Simulation summary

At the r2SCAN level, Pb2Si2CGe3 in Cm shows a mean distance from Pb to its nearest neighbour of 2.367 Å.